In8 S4 Se1 Te3 [Cmm2], uniaxially strained by -0.75% along [001]
functional: DFT (PBEsol)
maximum first-shell bond length around indium: 4.235 Å
strain averaged over the two transverse directions: 0.152 %

In2Ga3AlSb6 [Pmm2], +2.4% biaxial strain in the (100) plane
functional: DFT (PBEsol)
maximum first-shell bond length around indium: 2.842 Å
(100) out-of-plane strain: -1.532 %

In3GaP4 [Cm], +0.5% uniaxial strain along [001]
functional: r2SCAN meta-GGA
maximum first-shell bond length around indium: 2.584 Å
strain averaged over the two transverse directions: -0.123 %

Ga6AlInP8 [Pm], +1.6% uniaxial strain along [010]
functional: DFT (PBE)
maximum first-shell bond length around indium: 2.543 Å
strain averaged over the two transverse directions: -0.361 %